Computed values

According to r²SCAN+U with independent particles and HSE06's gap, where absorption reaches 1 per μm, Ca$_{12}$Ti$_{11}$H$_2$O$_{33}$ (No. 1) (gap: HSE06, wavelength: 589, thickness: 500) (remark: by direct transitions alone, 0.65 eV above the indirect gap) has a photon energy at which the absorption coefficient reaches 1 μm⁻¹ of 3.90 eV.

According to DFT-r2SCAN, Pt$_5$Ga$_3$(041) (No. 55) has an E$_{vac}$ − E$_F$ of 5.14 eV.

According to DFT-HSE06, Ac2MgGeO6 (Cmc21) has a theoretical direct band gap of 4.88 eV, a theoretical band gap including spin-orbit coupling of 4.70 eV, a theoretical density of 7.01 g/cm3 and an energy above the lowest-energy combination of other phases of 114 meV/atom.

According to DFT-r2SCAN, a (101) slab of CrO(PO$_4$) (No. 62) has a surface energy γ of 0.58 J/m^2.

According to DFT-r2SCAN, Ag2MoO4 (Fddd) has a theoretical density of 5.79 g/cm3, an energy above the lowest-energy combination of other phases of 17 meV/atom and a cohesive energy of the solid of 4.54 eV/atom. In experiments on Ag2MoO4 (Fd-3m), the density is 6.18 g/cm³.

At the DFT-r2SCAN level, CsRb$_3$Y$_4$Ti$_6$O$_{20}$ (No. 1) shows a net magnetic moment μ of 0.00 Bohr magnetons per atom.

At the r²SCAN+D4 level, CdGe$_5$Te$_6$ (No. 156) shows a net magnetic moment μ of 0.00 Bohr magnetons per atom.

According to DFT-HSE06, YAlO3 (Ia-3) has a theoretical E$_{gap}$ of 6.13 eV.